DFT results

θ-CuAl2 (112)[1-10] symmetric tilt grain boundary with S replacing Al, 1.21 solute atoms/nm² by RPBE (remark: not checked against measurements; may include another fault beside the boundary; a lower structure may exist) => energy of segregation from the same kind of site in bulk CuAl2 to the most stable site (negative if bound) -0.42 eV